Relaxed structures from a DFT study of the reaction RhH(CO)4* → Rh(CO)4* + H* on Rh(111) precovered with 6.0 NH per nm²

They can include metastable forms and reference structures, such as a clean host or a free molecule. Learned potentials proposed many of the starting structures, and made any amorphous part.

A slab (H6N6Rh64), relaxed in rev-vdW-DF2 with the first 32 atoms held:
76
Lattice="10.7803 0 0 -5.3901 9.336 0 0 0 25" pbc="T T F"
Rh 0 1.556 6
Rh 2.695 1.556 6
Rh 5.39 1.556 6
Rh 8.085 1.556 6
Rh -1.347 3.89 6
Rh 1.347 3.89 6
Rh 4.043 3.89 6
Rh 6.738 3.89 6
Rh -2.695 6.224 6
Rh 0 6.224 6
Rh 2.695 6.224 6
Rh 5.39 6.224 6
Rh -4.043 8.558 6
Rh -1.348 8.558 6
Rh 1.348 8.558 6
Rh 4.043 8.558 6
Rh 1.347 0.778 8.2
Rh 4.043 0.778 8.2
Rh 6.738 0.778 8.2
Rh 9.433 0.778 8.2
Rh 0 3.112 8.2
Rh 2.695 3.112 8.2
Rh 5.39 3.112 8.2
Rh 8.085 3.112 8.2
Rh -1.347 5.446 8.2
Rh 1.347 5.446 8.2
Rh 4.043 5.446 8.2
Rh 6.738 5.446 8.2
Rh -2.695 7.78 8.2
Rh 0 7.78 8.2
Rh 2.695 7.78 8.2
Rh 5.39 7.78 8.2
Rh 6.734 2.341 10.339
Rh -2.7 9.331 10.334
Rh 5.382 0.006 10.372
Rh -1.344 2.345 10.375
Rh 1.345 2.334 10.376
Rh 4.034 2.341 10.383
Rh -2.688 4.671 10.408
Rh 0.003 4.672 10.371
Rh 2.693 4.664 10.377
Rh 5.393 4.681 10.38
Rh -4.039 7.002 10.358
Rh -1.348 7.007 10.363
Rh 1.343 6.985 10.381
Rh 4.038 6.998 10.37
Rh -5.37 9.325 10.408
Rh 2.697 9.332 10.351
Rh 2.687 1.536 12.546
Rh 8.081 1.509 12.534
Rh 1.326 8.555 12.538
Rh 3.98 8.579 12.531
Rh -0.059 1.529 12.584
Rh 5.434 1.547 12.602
Rh 6.728 3.829 12.582
Rh -0.028 6.295 12.61
Rh 2.676 6.27 12.599
Rh 5.364 6.271 12.557
Rh -1.312 8.612 12.609
Rh 1.377 3.873 12.718
Rh 4.048 3.9 12.729
Rh -2.735 6.202 12.692
Rh -1.363 3.876 12.76
Rh -4.069 8.591 12.773
N 2.786 0.097 13.855
N 0.021 2.981 13.889
N 5.45 3.055 13.88
N 2.694 4.793 13.892
N -1.318 5.53 13.883
N 6.624 6.939 13.881
H 2.86 0.132 14.88
H 0.022 2.938 14.915
H 5.502 3.015 14.904
H 2.694 4.843 14.919
H -1.285 5.553 14.909
H 6.591 6.899 14.908
